Calculated properties

compound; symmetry; method; remark; result
orthorhombic ordered In0.25Al0.75P0.75As0.25; Amm2, no. 38; HSE; -; highest zone-centre vibration of the computed cell 433.9 cm⁻¹
tetragonal Fe1 Ni2 Ta1; I4/mmm, no. 139; EAM (force field); -; highest zone-centre vibration of the computed cell 295.6 cm⁻¹
rhombohedral Cl6 Ga1 Os1; R-3m, no. 166; r²SCAN; not the ground state; "highest zone-centre vibration of the computed cell 341.1 cm⁻¹; largest spin moment on one atom 0.695 μB"
monoclinic Ag1 Au2 O2; C2/m, no. 12; SevenNet-l3i5 (machine-learned potential); -; "highest zone-centre vibration of the computed cell 539.0 cm⁻¹; energy of mixing from Au3O2 and Ag3O2 in the R-3m structure -22.52 meV/atom"
NaLi2BrI2; I4/mmm; r²SCAN; -; highest zone-centre vibration of the computed cell 179.9 cm⁻¹
triclinic ordered Ta0.75Nb0.25NO; P1, no. 1; GGA-PBEsol; -; "highest zone-centre vibration of the computed cell 820.6 cm⁻¹; energy of mixing from TaNO and NbNO in the P21/c structure 0.064 meV/atom"
orthorhombic ordered Zr0.5Ti1.5PbO2; Amm2, no. 38; MACE-MPA-0 (machine-learned potential); -; "highest zone-centre vibration of the computed cell 495.5 cm⁻¹; energy of mixing from Zr2PbO2 and Ti2PbO2 in the I4/mmm structure 9.416 meV/atom"
monoclinic Ca1 Ge2 K2 S4; C2/m, no. 12; SevenNet-0+D3(BJ) (machine-learned potential); -; highest zone-centre vibration of the computed cell 286.0 cm⁻¹
tetragonal Cu2 Ge1 Se4 Zn1; I-4, no. 82; GGA-PBEsol; -; highest zone-centre vibration of the computed cell 252.2 cm⁻¹
triclinic Cl1 I1 N1; P-1, no. 2; PET-OMat-S+D3(BJ) (machine-learned potential); -; highest zone-centre vibration of the computed cell 2417 cm⁻¹
orthorhombic Br1 I1; Cmcm, no. 63; rVV10; -; highest zone-centre vibration of the computed cell 166.7 cm⁻¹
rhombohedral Ag1 Cd1 Cl6 Na1 Pb1; R3, no. 146; r²SCAN; -; "highest zone-centre vibration of the computed cell 246.3 cm⁻¹; energy of mixing from Na2PbCdCl6 and Ag2PbCdCl6 in the R3 structure 0.416 meV/atom"
In2PSb; I-42d; optB88-vdW; -; highest zone-centre vibration of the computed cell 293.1 cm⁻¹
ZnCN2; C2/m; GGA-PBEsol; -; highest zone-centre vibration of the computed cell 2048 cm⁻¹
triclinic Ge3 O2 Se4; P1, no. 1; HSE; -; "highest zone-centre vibration of the computed cell 814.2 cm⁻¹; energy of mixing from GeO2 and GeSe2 in the P3121 structure 81.99 meV/atom"
orthorhombic Hg1 Se2 Te1 Zn2; Imm2, no. 44; GGA-PBEsol; -; highest zone-centre vibration of the computed cell 201.2 cm⁻¹